According to HSE12s, the (010) facet of AgCdInSe₃ (silver cadmium indium selenide) (#8) (6.4 Å film) has an E_vac − E_CBM of 4.08 eV.

According to DFT (PBEsol), the (110) facet of TiSnS₄ (titanium tin sulfide) (#74) (7.5 Å film) has an E_vac − E_CBM of 5.51 eV.

At the DFT (PBEsol) level, the (11-20) surface of BaAlSnH (P3m1) (4.6 Å film) shows an E_vac − E_CBM of 3.37 eV.

At the HISS level, an atomically thin sheet of SrTl₂O₂ (strontium thallium oxide) (#166) (3 layers) shows an E_vac − E_CBM of 2.81 eV.

At the DFT (PBEsol) level, the (001) facet of zirconium tetrafluoride (#14) (15.3 Å film) shows an E_vac − E_CBM of 5.04 eV.

At the DFT-LDA level, a sheet of In2S3 shows an E_vac − E_CBM of 5.24 eV.

At the DFT (PBEsol) level, the (11-20) facet of CdIn₄Sb₄S (#160) (6.8 Å film) shows an E_vac − E_CBM of 4.39 eV.

According to HSE06 hybrid DFT, the (110) facet of Ba₄TeI₄ (#12) (9.2 Å film) (remark: doubtful: this k-mesh is coarse for a metal) has an E_vac − E_CBM of 2.44 eV.

According to r2SCAN meta-GGA, the (010) facet of K₂SrZn₂S₄ (potassium strontium zinc sulfide) (#12) (4.0 Å film) has an E_vac − E_CBM of 1.70 eV.

At the r²SCAN+D4 level, a sheet of In2S2Se (R-3m) (2 layers) (remark: doubtful: the cells may differ in a second way, such as a distortion that only some of them made, so their differences needn't come from the stated change) shows an E_vac − E_CBM of 5.51 eV.

At the DFT-LDA level, the (11-20) facet of TlCrVI₆ (thallium chromium vanadium iodide) (#149) (14.2 Å film) shows an E_vac − E_CBM of 4.96 eV.

At the HISS level, an atomically thin sheet of HfSSe (#12) (3 layers) shows an E_vac − E_CBM of 5.00 eV.